Computed values

Within PBE+D3, Sb4Se3S3 (space group P2/m) (remark: doubtful: it includes the strain energy of another functional's geometry) is found to have a heat of formation of -0.36 eV per atom. Within PBE0@PBE, the (110) surface of zinc-blende GaN (space group F-43m) (8.0 Å film) is found to have an electron affinity χ of 3.58 eV. As measured, GaN (wurtzite, P63mc) has an electron affinity of 4.2 eV. Within PBEsol+D3(BJ), the (11-20) face of InGaZnO4 (space group R3m, #160) (6.6 Å film) (remark: doubtful: it includes the strain energy of another functional's geometry) is found to have a surface energy per unit area of 1.53 J m-2. The (311) face of cubic SrF2 (10.6 Å film) was studied in DFT-PBEsol, where its theoretical VBM–CBM gap equals 5.76 eV. Within rSCAN, In2Sc2Se3Te3 (space group Imm2, #44) is found to have a density of states N(E) averaged over approximately EF ± 0.4 eV of 0.268 states/eV per atom. rock-salt MgSe (space group Fm-3m, #225) was studied in DFT-PBE, where its a equals 5.504 angstrom, its D_calc equals 4.114 g cm⁻³, its mean nearest-neighbour distance equals 2.752 angstrom and its average distance from Mg to its 6 nearest neighbors equals 2.752 angstrom. Experimentally, it has a = 5.451 Å (NaCl type) and a density of 4.2 g/cm³ (rock salt). The (110) face of tiemannite (HgSe) (10.9 Å film) was studied in DFT-HSE06, where its theoretical VBM–CBM gap equals 0.99 eV. In experiments on bulk HgSe (F-43m), the band gap is 0.0 eV (zero-gap material). A neutral W monovacancy (V_W) in NbWS2Se2 (space group P-6m2, #187) (24-atom cell, from the pure elements) was studied in PET-OMat-S (machine-learned potential) (remark: doubtful: it includes the strain energy of another functional's geometry), where its energy of formation equals 4.46 eV. Within DFT-r2SCAN, the (11-20) face of SbAs (space group R3m, #160) (14.2 Å film) is found to have an electron affinity χ of 4.62 eV. Within rev-vdW-DF2, a nanosheet of GeSb2Te4 (space group R3m, #160) (1 layer) (remark: doubtful) is found to have an electron affinity χ of 4.38 eV. Within HSE06@PBE, the (100) face of ordered PbS0.5Se0.5 (space group P4/nmm, #129) (4.2 Å film) is found to have a valence band maximum below the vacuum level of 5.22 eV. Within DFT (LDA), the (001) surface of HfZr3O8 (space group Immm) (10.4 Å film) is found to have an electron affinity χ of 4.71 eV. The (010) face of M'-YTaO4 (space group P2/c, #13) (5.5 Å film) was studied in PET-OMAD-S (machine-learned potential), where its surface energy per unit area equals 0.69 J m-2. Sb substituting for Se in PdSe2 (space group Pa-3) (6.25% Sb) was studied in rev-vdW-DF2, where its density of states N(E) averaged over approximately EF ± 0.4 eV equals 0.560 states/eV per atom. ordered Mg0.75Zn0.25O (space group Pm-3m, #221) was studied in DFT-HSE06, where its theoretical VBM–CBM gap equals 4.14 eV. Within DFT-PBEsol, MgSi (space group P-1, #2) is found to have an a of 4.354 angstrom, a lattice constant b of 6.200 angstrom and a c of 8.884 angstrom. ordered Sn0.375Si0.625 (space group I-42m, #121) was studied in GFN1-xTB (tight binding), where its highest Gamma-point phonon wavenumber of the calculated cell equals 416.1 cm^-1. BeBr2 (space group Ibam) was studied in r²SCAN+D3(BJ), where its heat of formation equals -1.32 eV per atom. Experiment gives it a formation enthalpy of -369.9 kJ/mol, or -1.278 eV/atom (298 K). A Sb dopant on a Si site (Sb_Si) in SiO2 (space group Fddd, #70) (1 in 12) was studied in DFT-PBEsol, where its M_tot per cell equals 1 Bohr magnetons and its max. atomic spin moment ms equals 0.191 Bohr magnetons. Within BLYP, Sc4AlInN6 (space group C2/m, #12) is found to have a conduction-band effective mass of 0.52 m0. Within DFT-r2SCAN, Sn substituting for Al (site 3 of 3) in TiTaAl6 (space group Cmmm) (1 in 24) is found to have a density of states N(E) averaged over approximately EF ± 0.4 eV of 0.273 states/eV per atom. Within PET-OMat-S (machine-learned potential), a neutral Hf monovacancy (V_Hf) in a sheet of HfSSe (36-atom cell, from the pure elements) is found to have an energy of formation of 7.34 eV. Ta substituting for W in WMoS2Se2 (space group P-6m2) (1 in 4) was studied in PBE+D3(BJ), where its ΔE_sub equals -0.45 eV. Within r²SCAN+rVV10, a nanosheet of rhombohedral SbI3 (3 layers) is found to have a hole effective mass (harmonic mean over directions) of 4.219 m0. Within DFT-PBE, a Hf dopant on a Zr site (Hf_Zr) in ordered Zr0.5Ti0.5N (space group P4/mmm, #123) (25% Hf) is found to have a density of states N(E) averaged over approximately EF ± 0.4 eV of 0.440 states/eV per atom. A neutral vanadium monovacancy (v_V) in VZn3 (space group Pm-3m, #221) (32-atom cell) was studied in WC, where its density of states N(E) averaged over approximately EF ± 0.4 eV equals 0.582 states/eV per atom. Within DFT-PBE, In2GaAlO6 (space group R3) is found to have an a of 5.232 angstrom and a c of 14.23 angstrom. Within DFT-PBE, a neutral Si monovacancy (V_Si) in ordered Ge1.5Si1.5N4 (space group P-6, #174) (28-atom cell) (remark: doubtful: the moment doesn't fit the electron count, so bands are partly filled on this k-mesh) is found to have a M_tot per cell of 3.591 Bohr magnetons and a max. atomic spin moment ms of 0.635 Bohr magnetons. Within DFT-PBEsol, S substituting for N (next to 3 Al and 3 Nb) in Nb2AlN3 (space group C2/m) (1 in 18) is found to have a density of states N(E) averaged over approximately EF ± 0.4 eV of 0.308 states/eV per atom. BaSr3Cu2O6 (space group C2) was studied in DFT-r2SCAN, where its density of states N(E) averaged over approximately EF ± 0.4 eV equals 0.130 states/eV per atom. Within DFT-PBE, the (100) face of NiSi2 (space group I4/mcm, #140) (8.2 Å film) is found to have a workfunction of 5.00 eV. In the lab, NiSi2 (Fm-3m) shows a work function of 5.03 eV. Within DFT-PBE, the (001) face of AuCuFe2Bi2 (space group P-4m2, #115) (22.7 Å film) is found to have a density of states N(E) averaged over approximately EF ± 0.2 eV of 0.972 states/eV per atom, a spin polarization near EF of -52.41 % and a max. atomic spin moment ms of 2.679 Bohr magnetons.